{"compound": "Y4Sc2In2SN7", "space_group": "Cm", "system": "close pair", "method": "AM05", "remark": "doubtful: it includes the strain energy of another functional's geometry", "pair binding energy (negative = bound) [eV]": -0.550}
{"compound": "Hf12As2S19Se3", "space_group": "P1", "system": "close pair", "method": "r2SCAN+rVV10", "remark": "doubtful: it includes the strain energy of another functional's geometry", "pair binding energy (negative = bound) [eV]": -1.127}
{"compound": "Sr3In6PbAs5", "space_group": "P31m", "system": "close pair", "method": "SCAN", "remark": "doubtful: it includes the strain energy of another functional's geometry", "pair binding energy (negative = bound) [eV]": -0.061}
{"compound": "InGe14Si3", "space_group": "P31m", "system": "close pair", "method": "GGA-PBEsol", "remark": "doubtful: the reference from which the result counts may be unsound", "pair binding energy (negative = bound) [eV]": 0.391}
{"compound": "BiSi15", "space_group": "P1", "system": "far pair", "method": "GGA-PBEsol", "pair binding energy (negative = bound) [eV]": 0.100}
{"compound": "Si7P", "space_group": "R-3m", "system": "close pair", "method": "GGA-PBEsol", "remark": "doubtful", "pair binding energy (negative = bound) [eV]": 0.185}
{"compound": "Ta2Pt2S5ClSe2", "space_group": "P3m1", "system": "far pair", "method": "SevenNet-l3i5 (machine-learned potential)", "remark": "doubtful: it includes the strain energy of another functional's geometry", "pair binding energy (negative = bound) [eV]": -0.187}
{"compound": "Zr3Ti10Mo2N15", "space_group": "C2/m", "system": "far pair", "method": "r2SCAN+SOC", "remark": "doubtful: it includes the strain energy of another functional's geometry", "pair binding energy (negative = bound) [eV]": -0.001}
{"compound": "GeSn3PO7", "space_group": "Pmm2", "system": "far pair", "method": "PET-OMat-S+D3(BJ) (machine-learned potential)", "pair binding energy (negative = bound) [eV]": 0.522}
{"compound": "K4Ta2Sb2O11N", "space_group": "P4mm", "system": "middle pair", "method": "DFT-LDA", "remark": "doubtful: it includes the strain energy of another functional's geometry", "pair binding energy (negative = bound) [eV]": -0.259}
{"compound": "Mg6Zn6S5ClSe6", "space_group": "Cm", "system": "far pair", "method": "r2SCAN+D3(BJ)-ATM", "remark": "doubtful", "pair binding energy (negative = bound) [eV]": 0.190}
{"compound": "GaGe8Si3", "space_group": "P1", "system": "far pair", "method": "PW91", "remark": "doubtful: it includes the strain energy of another functional's geometry", "pair binding energy (negative = bound) [eV]": -0.042}
{"compound": "Ga8As7S", "space_group": "Cm", "system": "close pair", "method": "GGA-PBE", "remark": "doubtful: it includes the strain energy of another functional's geometry", "pair binding energy (negative = bound) [eV]": 0.042}
{"compound": "Sc6Ga2CN7", "space_group": "R-3m", "system": "middle pair", "method": "PET-OMat-S (machine-learned potential)", "pair binding energy (negative = bound) [eV]": 0.246}
{"compound": "Mg3Ni18Pt2B6", "space_group": "Immm", "system": "close pair", "method": "GGA-PBEsol", "pair binding energy (negative = bound) [eV]": 0.246}
{"compound": "B11SiAs2", "space_group": "P1", "system": "far pair", "method": "GGA-PBEsol", "remark": "doubtful: the reference from which the result counts may be unsound", "pair binding energy (negative = bound) [eV]": 1.178}